{"formula": "Sc2CN", "sg": "P4/mmm", "case": "(110) surface, 9.2 Å film", "xc": "r2SCAN meta-GGA", "electronic density of states near the Fermi level (within about 0.2 eV) [states/eV per atom]": 0.483}
{"formula": "Heusler Co2FeSi (110)", "case": "7.8 Å thin film", "xc": "DFT (PBEsol)", "surface energy γ [J/m²]": 2.20}
{"formula": "MnZn (110)", "sg": "Pm-3m", "case": "6.2 Å thin film", "xc": "SevenNet-0 (machine-learned potential)", "surface energy γ [J/m²]": 1.17}
{"formula": "Al3GaH12", "sg": "R-3m", "xc": "r2SCAN meta-GGA", "enthalpy of mixing ΔH_mix from the Fd-3m end members AlH3 and GaH3 [meV atom⁻¹]": 9.765}